According to PBE0-D3(BJ)//ωB97X-D3(BJ), the gas-phase dissociation CrCp(OH) → Cr(OH) + Cp (remark: not checked against measurements) has a bond dissociation energy (BDE) at 0 K of 3.18 eV.

According to PBE0-D3(BJ)//ωB97X-D3(BJ), the gas-phase dissociation NiH(iPr-amd) → NiH + iPr-amd (iPr-amd: N,N'-diisopropylacetamidinato) (remark: not checked against measurements) has a bond dissociation energy (BDE) at 0 K of 3.02 eV.

According to PBE0-D3(BJ)//ωB97X-D3(BJ), the dissociation of gaseous Y(OAc)3 into Y(OAc)2 and OAc (remark: not checked against measurements) has a bond dissociation energy (BDE) at 0 K of 5.87 eV.

According to CCSD(T)//ωB97X-D3(BJ), the gas-phase dissociation WF5(NH2) → WF4(NH2) + F (remark: not checked against measurements) has a bond dissociation energy (BDE) at 0 K of 4.37 eV.

At the CCSD(T)//ωB97X-D3(BJ) level, the gas-phase dissociation Se(NEtMe)2 → Se(NEtMe) + NEtMe (remark: not checked against measurements) shows a bond dissociation energy (BDE) at 0 K of 1.87 eV.

At the ωB97M-V//ωB97X-D3(BJ) level, the gas-phase dissociation Zr(OMe)4(OMe2) → Zr(OMe)3(OMe2) + OCH3 (remark: not checked against measurements) shows a bond dissociation energy (BDE) at 0 K of 4.83 eV.